Simulation summary

| formula | space group | method | remark | energy of mixing from CsLiTeCl6 and CsLiTeBr6 in the P312 structure [meV/atom] |
|---|---|---|---|---|
| triclinic Br5ClCsLiTe | P1, #1 | LAK | doubtful: it includes the strain energy of another functional's geometry | -1.736 |